GGA-PBEsol predicts that the (010) surface of CeCoC2 [Cc] (10.4 Å film) has a density of states N(E) averaged over approximately E_F ± 0.2 eV of 1.485 states/eV per atom. r²SCAN gives a (100) slab of tetragonal Mo5Ta3 [I4/mmm] (11.2 Å thin film) a computed band gap E_g of 0.0 eV. GAM predicts that monoclinic GaAlIn3PAs4 [C2] (remark: doubtful: it includes the strain energy of another functional's geometry) has a mixing enthalpy with respect to Imm2 In3Al2PAs4 and Imm2 In3Ga2PAs4 of 3.853 meV/atom. r²SCAN gives gold replacing rhodium in tetragonal RhIr9Mn2 [P4/mmm] (substitution level 1/4) a density of states N(E) averaged over approximately E_F ± 0.4 eV of 0.998 states/eV per atom, a spin polarisation near the Fermi level of 29.56 %, a total spin moment per cell of 17.44 μ_B and a maximum local spin moment of 3.425 μ_B. GGA-PBEsol predicts that the (110) surface of Co2AlSi [Fm-3m] (5.9 Å film) has a magnetic moment per atom of 0.0 μ_B/atom. TASK gives trigonal SrBa2Sb2 [P-3m1] a hole effective mass (harmonic mean over directions) of 0.473 m0. r²SCAN predicts that a neutral zinc vacancy (site 4 of 6) in monoclinic Zn6MgO7 [Cm] (28 atoms/cell) has a total spin moment per cell of 2 μ_B and a maximum local spin moment of 0.389 μ_B. r²SCAN gives U3Pt3Sn4 [I-43d] (remark: not the ground state) a density of states N(E) averaged over approximately E_F ± 0.4 eV of 1.466 states/eV per atom, a spin polarisation near the Fermi level of 38.27 % and a maximum local spin moment of 2.137 μ_B. r²SCAN gives the neutral nitrogen self-interstitial in rhombohedral Ti2Hf2CN3 [R3m] (32-atom supercell, referenced to the pure elements) a formation energy of 2.9 eV. GGA-PBEsol predicts that rhombohedral barium bismuth oxide has an E_f of -1.9 eV/atom. GGA-PBEsol predicts that a (11-20) slab of rhombohedral Cu2NiCo [R-3m] (3.7 Å thin film) has a density of states N(E) averaged over approximately E_F ± 0.2 eV of 0.962 states/eV per atom, a spin polarisation near the Fermi level of -61.39 % and a maximum local spin moment of 1.887 μ_B. HSE predicts that yttrium replacing hafnium in tetragonal CuHf4Si [P4/mcc] (substitution level 1/16) has a substitution energy of 0.6 eV. AM05 predicts that a (100) slab of tetragonal AlGaAu2Ca [I-4m2] (6.2 Å thin film) has a density of states N(E) averaged over approximately E_F ± 0.2 eV of 0.468 states/eV per atom. HSE12 gives a (010) slab of monoclinic Zn3Se2Te [Cc] (18.4 Å thin film) a computed band gap E_g of 2.7 eV. r2SCAN+D3(BJ) predicts that a freestanding sheet of rhombohedral TaSe2H [R3m] (1 monolayer) has an ionization potential (IP) of 6.4 eV. HISS gives a (001)-cut slab of CuBaSe2 (approximately 9 Å thick, indexed in the ordered unit cell, with S on the outermost Se sites) a computed band gap E_g of 0.0 eV. HSE gives the neutral selenium self-interstitial in monoclinic Cd8Se7Te [Pm] (32-atom supercell, referenced to the pure elements) a formation energy of 1.5 eV. HSE predicts that a neutral beryllium antisite on the zinc site in monoclinic ZnHgBe2S4 [Cm] (32 atoms/cell) has a computed widest gap in the density of states around E_F of 2.845 eV and a computed gap between the highest occupied and lowest unoccupied levels of 2.845 eV. PET-OMAD-S (machine-learned potential) gives a neutral antimony antisite on the indium site (site 3 of 4) in monoclinic Al4In4As5Sb3 [Cm] (32-atom supercell, referenced to the pure elements) a formation energy of 1.2 eV. optB88-vdW predicts that pyrite platinum dinitride has a computed widest gap in the density of states around E_F of 1.468 eV and a computed gap between the highest occupied and lowest unoccupied levels of 1.468 eV. r²SCAN gives a neutral nickel vacancy (site 1 of 3) in orthorhombic Ni5Rh2Cr [Pbam] (32 atoms/cell) a density of states N(E) averaged over approximately E_F ± 0.4 eV of 1.300 states/eV per atom, a spin polarisation near the Fermi level of -4.92 % and a maximum local spin moment of 2.190 μ_B. PET-OMAD-S (machine-learned potential) gives hexagonal BiSnAu2 [P-6m2] (remark: without LO-TO splitting) a highest Γ-point phonon frequency of 153 cm⁻¹. r2SCAN-L predicts that orthorhombic In2Ti7ScC4P2 [Aem2] (distant dopant pair) has a density of states N(E) averaged over approximately E_F ± 0.4 eV of 0.505 states/eV per atom. DFT-LDA gives tetragonal Sn7GeS2Se4Te2 [I4mm] (remark: doubtful: it includes the strain energy of another functional's geometry) an E_f of -0.4 eV/atom. HSE predicts that monoclinic Ga3In4Sb7 [Cm] has a computed gap between the highest occupied and lowest unoccupied levels of 0.172 eV. GGA-PBEsol gives a (11-20) slab of trigonal GaAlN2 [P3m1] (4.7 Å thin film) an ionization potential (IP) of 5.5 eV. HSE predicts that monoclinic MoZrTi2Se8 [C2/m] has a density of states N(E) averaged over approximately E_F ± 0.4 eV of 0.188 states/eV per atom, a spin polarisation near the Fermi level of 65.59 % and a maximum local spin moment of 1.772 μ_B. GGA-PBEsol predicts that a (010) slab of orthorhombic InNa5O4 [Pmmn] (11.4 Å thin film) has an electron affinity (EA) of 2.2 eV. DFT-LDA predicts that a (010) slab of orthorhombic GaZr2Y [Cmcm] (10.3 Å thin film) (remark: doubtful: it includes the strain energy of another functional's geometry) has a surface energy σ of 1.0 J/m². PET-OMAD-S (machine-learned potential) gives monoclinic AuAg7Ge2Sb [Cm] a G_H of 19.05 GPa, an aggregate Young's modulus Y (VRH) of 53.65 GPa, a largest normal-mode wavenumber at the simulation cell's Brillouin-zone center of 145.8 cm⁻¹, a ν_H of 0.408, an aggregate compressional wave velocity V_P of 3.423 km/s and a transverse sound velocity v_t of the polycrystalline aggregate of 1.348 km/s. GGA-PBEsol gives tetragonal yttrium platinum borocarbide [I4/mmm] an incompressibility of 222 GPa. r2SCAN+D3(BJ) gives a (010) slab of monoclinic Al3Ag4 [Cm] (7.4 Å thin film) a density of states N(E) averaged over approximately E_F ± 0.2 eV of 0.297 states/eV per atom.